Q: What does r2SCAN on HSE06 geometries give for the complex formed by a carbon-on-aluminum substitution and an oxygen interstitial in alpha-Al₂O₃ (charge 0, spin 1/2, about C1 symmetry, nucleus: O with 4 Al at 1.82 to 2.08 Å, 2.23 Å from the atom with the most spin) (remark: this charge is never the stable one)?
A: The quadrupole coupling eQVzz/h of ¹⁷O is -1.97 MHz and the net spin on the atom (in its Voronoi cell) is 0.060 electrons.

Task: estimate the r2SCAN on HSE06 geometries result for the complex formed by a magnesium-on-hafnium substitution and a missing oxygen atom in monoclinic HfO₂ (charge +1, spin 1/2, on the O site with 3 Hf at a mean 2.08 Å, about C1 symmetry, nucleus: O with 2 Hf at 2.00 to 2.10 Å and 1 Mg at 2.11 Å, 2.57 Å from the atom with the most spin) (remark: this charge is never the stable one).
Answer: quadrupole coupling eQVzz/h of ¹⁷O 2.00 MHz and net spin on the atom (in its Voronoi cell) 0.105 electrons

Task: estimate the r2SCAN on HSE06 geometries result for a silver-on-zinc substitution in wurtzite ZnO (charge +1, spin 1, about Cs symmetry, nucleus: O with 4 Zn at 1.95 to 1.98 Å, 5.1 Å from the atom with the most spin, mean of 2 alike).
Answer: quadrupole coupling eQVzz/h of ¹⁷O -0.55 MHz and net spin on the atom (in its Voronoi cell) 0.025 electrons

Task: estimate the DD-PBE0 on HSE06 geometries result for a magnesium-on-zirconium substitution in baddeleyite (ZrO₂) (charge -1, spin 1/2, about C1 symmetry, nucleus: O with 3 Zr at 2.05 to 2.20 Å, 2.71 Å from the atom with the most spin) (remark: this charge is never the stable one; the sign means little, as η is near 1).
Answer: quadrupole coupling eQVzz/h of ¹⁷O -1.28 MHz

Task: estimate the r2SCAN on HSE06 geometries result for the complex formed by a germanium-on-silicon substitution and a missing oxygen atom in α-quartz SiO₂ (charge -1, spin 1/2, about C1 symmetry, nucleus: O with 1 Si at 1.58 Å and 1 Ge at 1.84 Å, 1.84 Å from the atom with the most spin) (remark: a lower, rearranged state exists).
Answer: quadrupole coupling eQVzz/h of ¹⁷O -5.23 MHz and net spin on the atom (in its Voronoi cell) 0.023 electrons

Q: What does r2SCAN on HSE06 geometries give for Ga on Ti's site in rutile TiO2 (P42/mnm) (charge 0, spin 1/2, about C1 symmetry, nucleus: O with 1 Ga at 2.04 Å and 2 Ti at 2.14 Å, with the most spin)?
A: The quadrupole coupling eQVzz/h of ¹⁷O is -12.0 MHz and the net spin on the atom (in its Voronoi cell) is 0.790 electrons.

Q: What does r2SCAN on HSE06 geometries give for a technetium-on-gallium substitution in InGaZnO₄ (#10) (Ga and Zn ordered in rows, charge +3, spin 1/2, about Cs symmetry, nucleus: O with 1 Tc at 1.76 Å, 1 Ga at 2.09 Å and 1 Zn at 2.23 Å, 1.76 Å from the atom with the most spin, mean of 2 alike)?
A: The quadrupole coupling eQVzz/h of ¹⁷O is -3.06 MHz and the net spin on the atom (in its Voronoi cell) is 0.020 electrons.

Task: estimate the r2SCAN on HSE06 geometries result for the complex formed by oxygen on the nitrogen site and a missing nitrogen atom in Si₂N₂O (#36) (charge +1, spin 1/2, about C1 symmetry, nucleus: O with 2 Si at 1.62 to 1.65 Å, 3.94 Å from the atom with the most spin) (remark: this charge is never the stable one).
Answer: quadrupole coupling eQVzz/h of ¹⁷O -5.32 MHz and net spin on the atom (in its Voronoi cell) 0.019 electrons

Task: estimate the r2SCAN on HSE06 geometries result for the complex formed by a zinc-on-indium substitution and hydrogen in an interstitial position in c-In₂O₃ (charge +1, spin 1/2, on the In site with 6 O at a mean 2.19 Å, about C1 symmetry, nucleus: O with 4 In at 2.14 to 2.29 Å, 2.66 Å from the atom with the most spin).
Answer: quadrupole coupling eQVzz/h of ¹⁷O -1.45 MHz and net spin on the atom (in its Voronoi cell) 0.125 electrons

Task: estimate the r2SCAN on HSE06 geometries result for oxygen at a substitutional site in C (#227) (charge +1, spin 1/2, about C3v symmetry, nucleus: O with 3 C at 1.53 Å, part of the defect, 2.11 Å from the atom with the most spin).
Answer: quadrupole coupling eQVzz/h of ¹⁷O 12.9 MHz and net spin on the atom (in its Voronoi cell) 0.083 electrons

Task: estimate the r2SCAN on HSE06 geometries result for interstitial O next to interstitial O in beta-Ga2O3 (C2/m) (charge -1, spin 1/2, about Ci symmetry, nucleus: O with 1 O at 1.30 Å and 1 Ga at 1.97 Å, part of the defect and with the most spin, mean of 2 alike) (remark: this charge is never the stable one; the sign means little, as η is near 1).
Answer: quadrupole coupling eQVzz/h of ¹⁷O -14.5 MHz